First-principles data

crystal & system & functional & remark & thermochemical threshold energy at 0 K [eV] \\
\hline
gas-phase dissociative ionization e⁻ + GeMe3(tBu) → GeMe2(tBu)⁺ + CH3 + 2 e⁻ & - & ωB97M-V//ωB97X-D3(BJ) & not checked against measurements & 9.53 \\
the gas-phase dissociative electron attachment e⁻ + WBr2 → WBr + Br⁻ & - & PBE0-D3(BJ)//ωB97X-D3(BJ) & not checked against measurements & 0.62 \\
gas-phase dissociative electron attachment e⁻ + SnH3(NHMe) → SnH2(NHMe) + H⁻ & - & CCSD(T)//ωB97X-D3(BJ) & not checked against measurements & 2.35 \\
the gas-phase dissociative electron attachment e⁻ + Zn(SiCl3)Cl → ZnCl + SiCl3⁻ & - & PBE0-D3(BJ)//ωB97X-D3(BJ) & not checked against measurements & 0.16 \\
gas-phase DEA channel CF3OCH3 + e⁻ → CF3O + CH3⁻ & parent molecule: methyl trifluoromethyl ether & B2GP-PLYP-D3(BJ)//ωB97X-D3(BJ) & not checked against measurements & 4.09 \\
gas-phase dissociative electron attachment e⁻ + TiCl2(NMe2) → TiCl(NMe2)⁻ + Cl & - & ωB97M-V//ωB97X-D3(BJ) & not checked against measurements; a ground state's spin is unsure & 4.08 \\
dissociative electron attachment to gas-phase SiHCl2Br yielding Br⁻ and SiHCl2 & - & B2GP-PLYP-D3(BJ)//ωB97X-D3(BJ) & not checked against measurements & 0.69 \\
gas-phase dissociative electron attachment e⁻ + InMe(NHMe) → In(NHMe) + CH3⁻ & - & ωB97M-V//ωB97X-D3(BJ) & not checked against measurements & 0.80 \\
the gas-phase dissociative electron attachment e⁻ + SnH2(OH)2 → SnH2(OH) + OH⁻ & - & B2GP-PLYP-D3(BJ)//ωB97X-D3(BJ) & not checked against measurements & 2.21 \\
gas-phase dissociative electron attachment e⁻ + SiF3(OMe) → SiF2(OMe)⁻ + F & - & B2GP-PLYP-D3(BJ)//ωB97X-D3(BJ) & not checked against measurements & 5.03 \\
the gas-phase ion-pair formation e⁻ + SnH(OMe) → Sn(OMe)⁺ + H⁻ + e⁻ & - & ωB97M-V//ωB97X-D3(BJ) & not checked against measurements & 8.33 \\
dissociative attachment of a free electron to an isolated PI molecule to form P⁻ and I & - & r2SCAN-D4//ωB97X-D3(BJ) & not checked against measurements & 1.57 \\